Calculated properties

B on the O site in ferroelectric LiTaO3 was studied in DFT-HSE06, where its distance from the B atom to its nearest neighbour, O (charge +5) equals 1.36 Å, its displacement of the B atom from the lattice site (charge +5) equals 1.55 Å, its distance from the B atom to its nearest neighbour, O (charge +3) equals 1.37 Å, its displacement of the B atom from the lattice site (charge +3) equals 1.67 Å, its distance from the B atom to its nearest neighbour, O (charge -1) equals 1.44 Å and its displacement of the B atom from the lattice site (charge -1) equals 1.52 Å.

B on the Ge site in hexagonal GeO2 was studied in DD-RSH-CAM, where its distance from the B atom to its nearest neighbour, O (charge +1) equals 1.33 Å, its displacement of the B atom from the lattice site (charge +1) equals 0.48 Å, its distance from the B atom to its nearest neighbour, O (charge 0) equals 1.36 Å, its displacement of the B atom from the lattice site (charge 0) equals 0.66 Å, its distance from the B atom to its nearest neighbour, O (charge -1) equals 1.45 Å and its displacement of the B atom from the lattice site (charge -1) equals 0.07 Å.

Within DFT-HSE06, B on the O site in monoclinic HfO2 (Wyckoff 4e, neighbour shell 3 × Hf + 1 × O, d_avg = 2.19 Å) is found to have a distance from the B atom to its nearest neighbour, O (charge +5) of 1.43 Å, a displacement of the B atom from the lattice site (charge +5) of 2.23 Å, a distance from the B atom to its nearest neighbour, O (charge +3) of 1.50 Å, a displacement of the B atom from the lattice site (charge +3) of 1.38 Å, a distance from the B atom to its nearest neighbour, O (charge +1) of 1.54 Å and a displacement of the B atom from the lattice site (charge +1) of 1.36 Å.

Within DFT-HSE06, B at an interstitial site in alpha-SnO is found to have a distance from the B atom to its nearest neighbour, O (charge +1) of 1.36 Å.

Within DFT-HSE06, B on the Zr site in monoclinic ZrO2 in P21/c (remark: this charge state isn't settled) is found to have a distance from the B atom to its nearest neighbour, O (charge +3) of 1.37 Å, a displacement of the B atom from the lattice site (charge +3) of 1.39 Å, a distance from the B atom to its nearest neighbour, O (charge -1) of 1.37 Å and a displacement of the B atom from the lattice site (charge -1) of 1.29 Å.

B at an interstitial site in trigonal YOF was studied in DFT-r2SCAN, where its distance from the B atom to its nearest neighbour, O (charge +3) equals 1.37 Å, its distance from the B atom to its nearest neighbour, O (charge +1) equals 1.43 Å, its distance from the B atom to its nearest neighbour, O (charge 0) equals 1.50 Å, its distance from the B atom to its nearest neighbour, O (charge -2) equals 1.41 Å and its distance from the B atom to its nearest neighbour, O (charge -3) equals 1.48 Å.

B on the O site in ZnInGaO4 in R3m (site 3a, first coordination shell 3 × Ga, average site–Ga distance 1.91 Å) was studied in DFT-r2SCAN, where its distance from the B atom to its nearest neighbour, O (charge +5) equals 1.38 Å, its displacement of the B atom from the lattice site (charge +5) equals 2.50 Å, its distance from the B atom to its nearest neighbour, O (charge +3) equals 1.39 Å and its displacement of the B atom from the lattice site (charge +3) equals 2.49 Å.

Within DFT-r2SCAN, interstitial B in rhombohedral BaTiO3 in R3m (remark: this charge state isn't settled) is found to have a distance from the B atom to its nearest neighbour, O (charge +2) of 1.37 Å.

B on the Ti site in cubic SrTiO3 in Pm-3m was studied in DFT-r2SCAN, where its distance from the B atom to its nearest neighbour, O (charge +3) equals 1.43 Å, its displacement of the B atom from the lattice site (charge +3) equals 0.91 Å, its distance from the B atom to its nearest neighbour, O (charge -1) equals 1.39 Å and its displacement of the B atom from the lattice site (charge -1) equals 1.00 Å.

Within DFT-HSE06, B on O's site in cubic Y2O3 in Ia-3 is found to have a distance from the B atom to its nearest neighbour, O (charge +5) of 1.48 Å, a displacement of the B atom from the lattice site (charge +5) of 2.36 Å, a distance from the B atom to its nearest neighbour, O (charge +4) of 1.49 Å, a displacement of the B atom from the lattice site (charge +4) of 2.78 Å, a distance from the B atom to its nearest neighbour, O (charge +3) of 1.40 Å and a displacement of the B atom from the lattice site (charge +3) of 2.25 Å.

B on Sn's site in rutile SnO2 in P42/mnm was studied in DFT-r2SCAN, where its distance from the B atom to its nearest neighbour, O (charge -1) equals 1.41 Å and its displacement of the B atom from the lattice site (charge -1) equals 1.12 Å.

B on the O site in sapphire (Al2O3) was studied in DFT-r2SCAN, where its distance from the B atom to its nearest neighbour, O (charge +1) equals 1.62 Å, its displacement of the B atom from the lattice site (charge +1) equals 1.03 Å, its distance from the B atom to its nearest neighbour, Al (charge -3) equals 1.85 Å and its displacement of the B atom from the lattice site (charge -3) equals 0.04 Å.

Within DFT-r2SCAN, B at an interstitial site in bixbyite In2O3 in Ia-3 is found to have a distance from the B atom to its nearest neighbour, O (charge +3) of 1.49 Å.

Within DD-RSH-CAM, B on the O site in ordered Hf0.5Zr0.5O2 in P21 (ordered alloy, 2a site coordinated by 2 Zr, 1 Hf and 1 O at an average distance of 2.21 Å) is found to have a distance from the B atom to its nearest neighbour, O (charge +3) of 1.48 Å, a displacement of the B atom from the lattice site (charge +3) of 1.27 Å, a distance from the B atom to its nearest neighbour, O (charge +2) of 1.44 Å, a displacement of the B atom from the lattice site (charge +2) of 1.39 Å, a distance from the B atom to its nearest neighbour, O (charge +1) of 1.50 Å and a displacement of the B atom from the lattice site (charge +1) of 1.30 Å.

B on the N site in sinoite (Si2ON2) was studied in DFT-r2SCAN, where its distance from the B atom to its nearest neighbour, O (charge +4) equals 1.42 Å, its displacement of the B atom from the lattice site (charge +4) equals 1.73 Å, its distance from the B atom to its nearest neighbour, N (charge +3) equals 1.39 Å, its displacement of the B atom from the lattice site (charge +3) equals 0.66 Å, its distance from the B atom to its nearest neighbour, N (charge +2) equals 1.46 Å and its displacement of the B atom from the lattice site (charge +2) equals 0.53 Å.

B on Sc's site in cubic Sc2O3 in Ia-3 (on the 24d site with 6 O neighbours at a mean 2.12 Å) was studied in DD-RSH-CAM, where its distance from the B atom to its nearest neighbour, O (charge +4) equals 1.38 Å, its displacement of the B atom from the lattice site (charge +4) equals 1.04 Å, its distance from the B atom to its nearest neighbour, O (charge +2) equals 1.44 Å, its displacement of the B atom from the lattice site (charge +2) equals 0.80 Å, its distance from the B atom to its nearest neighbour, O (charge +1) equals 1.39 Å and its displacement of the B atom from the lattice site (charge +1) equals 0.98 Å.